formula	theory	remark	k_min(300 K) in the Cahill-Pohl model [W m⁻¹ K⁻¹]	Cahill-Pohl minimum thermal conductivity at high temperature [W m⁻¹ K⁻¹]	longitudinal speed of sound [km s⁻¹]	transverse sound speed cT [km s⁻¹]
amorphous Sb50As11Se39	r2SCAN+rVV10	a learned potential made the glass; its conductivities tend to be high	0.29	0.30	2.46	1.34
glassy 69.5ZrO₂-23.5TiO₂-7Ta₂O₅ (mol%)	r2SCAN+rVV10	a learned potential made the glass	1.1	1.2	5.80	3.00
glassy 42.1ZrO₂-40.9HfO₂-17La₂O₃ (mol%)	r2SCAN+rVV10	a learned potential made the glass	0.87	0.97	4.95	2.54
glassy 49.6Al₂O₃-37.4SiO₂-13Y₂O₃ (mol%)	r2SCAN+rVV10	a learned potential made the glass	1.2	1.5	6.74	3.64
glassy C₉₂H₈ (ρ = 2.359 g/cm³)	r2SCAN+rVV10	a learned potential made the glass	1.9	3.9	12.6	7.38
amorphous Ti86Ta14 oxide	r2SCAN+rVV10	a learned potential made the glass	1.1	1.4	6.07	3.22
glassy As₃₅Ge₂₃Ag₅Se₃₇	r2SCAN+rVV10	a learned potential made the glass; its conductivities tend to be high	0.36	0.37	2.78	1.52
glassy Ge₃₄Se₃₀Te₂₆S₁₀	r2SCAN+rVV10	a learned potential made the glass; its conductivities tend to be high	0.28	0.29	2.41	1.34
amorphous As39S40Se21	r2SCAN+rVV10	a learned potential made the glass; its conductivities tend to be high	0.30	0.30	2.38	1.28
amorphous Ge41Se59	r2SCAN+rVV10	a learned potential made the glass; its conductivities tend to be high	0.31	0.31	2.47	1.36
glassy 53.8La₂O₃-46.2HfO₂ (mol%)	r2SCAN+rVV10	a learned potential made the glass	0.72	0.78	4.33	2.21
glassy 50.4Al₂O₃-49.6HfO₂ (mol%)	r2SCAN+rVV10	a learned potential made the glass	1.2	1.4	5.92	3.29
glassy Ge₂₃Ga₅Se₇₂	r2SCAN+rVV10	a learned potential made the glass; its conductivities tend to be high	0.25	0.25	2.12	1.16
glassy 60Al₂O₃-34La₂O₃-6Ta₂O₅ (mol%)	r2SCAN+rVV10	a learned potential made the glass	0.96	1.1	5.40	2.83
amorphous Sn57Si29W14 oxide	r2SCAN+rVV10	a learned potential made the glass	0.83	0.90	4.42	2.51
glassy B₇₀N₃₀ (ρ = 2.633 g/cm³)	r2SCAN+rVV10	a learned potential made the glass	1.9	4.1	12.7	7.74
glassy 43.9HfO₂-34.1ZrO₂-12.2Y₂O₃-9.8Sc₂O₃ (mol%)	r2SCAN+rVV10	a learned potential made the glass	0.97	1.1	5.25	2.75
glassy As₃₃Te₆₇	r2SCAN+rVV10	a learned potential made the glass; its conductivities tend to be high	0.23	0.23	2.11	1.13
glassy P₁₃Sb₈S₇₉	r2SCAN+rVV10	a learned potential made the glass; its conductivities tend to be high	0.32	0.32	2.60	1.34
glassy Ge₂₀In₈Se₇₂	r2SCAN+rVV10	a learned potential made the glass; its conductivities tend to be high	0.27	0.27	2.26	1.23
glassy 55.4TiO₂-31.6HfO₂-13Ta₂O₅ (mol%)	r2SCAN+rVV10	a learned potential made the glass	0.98	1.1	5.10	2.69
glassy Si₄₇C₃₀N₁₇H₆ (ρ = 2.497 g/cm³)	r2SCAN+rVV10	a learned potential made the glass	1.5	2.1	9.20	5.87
glassy 78HfO₂-12.1ZrO₂-5.5Lu₂O₃-4.4Al₂O₃ (mol%)	r2SCAN+rVV10	a learned potential made the glass	0.91	1.0	4.75	2.50
glassy Ge₂₇Sb₁₈Te₅₅	r2SCAN+rVV10	a learned potential made the glass; its conductivities tend to be high	0.26	0.27	2.38	1.29